| formula | space group | theory | result |
|---|---|---|---|
| orthorhombic ordered Hg₀.₅Zn₀.₅BeSSe | No. 35 | DFT-r2SCAN | electron band mass 0.19 m_e |
| tetragonal ordered InP₀.₆As₀.₄ | No. 119 | PET-OMAD-S (machine-learned potential) | Hill shear modulus 28.66 GPa; E_VRH 74.26 GPa; C11 105.9 GPa; C12 27.90 GPa; C13 48.16 GPa; C33 84.52 GPa |